Calculated properties

[DD-r2SCAN] hafnium zirconate (HfZrO₄) (Pc), N_O, ordered alloy, lowest-energy configuration for each charge state (remark: not checked against measurements): relaxation volume (charge +1, Fermi level at the valence band top) = 4.8 Å³, relaxation volume (charge +1, Fermi level at the conduction band bottom) = 6.9 Å³, slope of the formation energy with tensile biaxial strain in the (001) plane (charge +1, Fermi level at the valence band top) = -49 meV/%, slope of the formation energy with tensile strain under uniaxial stress along [100] (charge +1, Fermi level at the valence band top) = 24 meV/%
[HSE06] β-trisilicon tetranitride, Y_Si, charge 0, spin 1/2, about Cs symmetry, nucleus: N with 2 Si at 1.73 Å and 1 Y at 2.17 Å, with the most spin: principal ¹⁴N hyperfine value (smallest in size) = -11.5 MHz, principal ¹⁴N hyperfine value (middle in size) = -11.9 MHz, principal ¹⁴N hyperfine value (largest in size) = 89.1 MHz, core-polarization part of the isotropic ¹⁴N hyperfine coupling = -33.2 MHz
[r2SCAN-D4//rev-vdW-DF2] solid Al(C17H30N3)(Me)2 (C17H30N3 has SMILES C1CCC(N=C([N-]C2CCCCC2)N2CCCC2)CC1), molecular crystal, space group Pbcn, 4 formula units per primitive cell (remark: the same calculation in rev-vdW-DF2 missed its lab check on differences between like compounds): static sublimation energy (no vibrations) = 126.4 kJ/mol, sublimation enthalpy at 298 K (estimated as the static energy minus 2RT) = 121.4 kJ/mol, D4 dispersion part of the static sublimation energy = 87.5 kJ/mol
[r2SCAN+rVV10//rev-vdW-DF2] PF3 adsorbed on Ir(111) precovered with 2.9 PF3 per nm², 1.03 nm² cell (remark: the same calculation in rev-vdW-DF2 missed its lab check on clean surfaces): adsorption energy (negative if bound) = -2.57 eV, change in adsorption energy from the clean surface (positive if weaker) = -0.07 eV
[r2SCAN+rVV10] (OH + H)/Ge(100)-(2×1) with one pair on every dimer and all pairs oriented alike along the row, gain peak (mostly the antisymmetric deformation of CH3 bonded to N) in the infrared difference spectrum (after less before, reacting groups only, field normal to the surface, 20 cm-1 line width) of the step O-H* + Hf(NMe2)4 → O-Hf(NMe2)3* + HNMe2, cell covering 1.3 square nanometres (remark: the product may have lower forms): harmonic wavenumber = 1486 cm-1
[r2SCAN+rVV10] one Pt atom on a substrate-free 1H-MoTe₂ single layer with an isolated Te vacancy in the upper atomic plane of Te, relaxed adsorption geometry, approach from above (remark: this method missed its lab check): height above the sheet's mid-plane = 1.53 Å
[r2SCAN-D4//ωB97X-D3(BJ)] the gas-phase dissociative ionization e⁻ + GeMe2(iPr) → GeMe2 + iPr⁺ + 2 e⁻ (remark: not checked against measurements; a structure keeps a stray imaginary mode): thermochemical threshold energy at 0 K = 9.14 eV
[transition-state theory on r2SCAN+rVV10] organosilicate glass (SiCOH) with one methyl group to each Si (modelled as Si22C22O33H66), reaction Si-CH3 + H2 → Si-H + CH4 of one molecule with one Si-CH3 bond, at one 1.84 Å bond picked as typical, with the attacked Si bonded to 3 O and 1 C, and the leaving C to 3 H and 1 Si at angles of 111°, 111° and 111° to the bond (remark: not checked against measurements; the glass is a bond-switching model; other bonds change too; may be several orders of magnitude too high; no tunnelling or back reaction): log10 of the rate constant in s⁻¹ (once the molecule is beside the bond, 25 °C) = -43.0, log10 of the rate per bond in s⁻¹ (in equilibrium with the gas at 1 bar, 25 °C) = -44.8
[r2SCAN] an extra La atom in organosilicate glass (SiCOH) with one methyl group to three Si, charge +1, mean over cells' lowest sites (remark: this method missed its lab check; the glass is a bond-switching model): distance from La to its nearest atom = 2.12 Å
[PBEsol ΔSCF on HSE06 geometries] SiO₂/strained-Si₀.₅Ge₀.₅(001) (in-plane lattice constant of Si), mean line of the regular Si atoms inside the amorphous SiO2 in a stack (remark: one small model of the interface; the alloy is an ordered stand-in; the frozen core made Si's shifts 12% too large in test molecules; includes this model's interface dipole): core-level Si 2p binding-energy shift (relative to the mean line inside the Si0.5Ge0.5) = 3.90 eV
[scalar-relativistic r2SCAN] Co–Lu pair (neutral atoms, isolated), lowest state identified, spin-unrestricted SCF: net number of unpaired spins (0.35 Å apart) = 4, net number of unpaired spins (0.4 Å apart) = 4, net number of unpaired spins (0.45 Å apart) = 2, net number of unpaired spins (0.5 Å apart) = 2, net number of unpaired spins (0.6 Å apart) = 2, net number of unpaired spins (0.7 Å apart) = 2
[r2SCAN+rVV10] free-standing (111) slab of cubic (Fm-3m) HfO₂ with 5 cation layers, H₂O adsorbed on both faces, 2 per 44 Å² on each (remark: not checked against measurements; the film left that phase as it relaxed, and what it became depends on the search): effective coordination number in cation layer 1 (counted from the surface, mean of both faces) = 5.9, effective coordination number in cation layer 2 (counted from the surface, mean of both faces) = 6.1, effective coordination number in cation layer 3 (counted from the surface, mean of both faces) = 6.2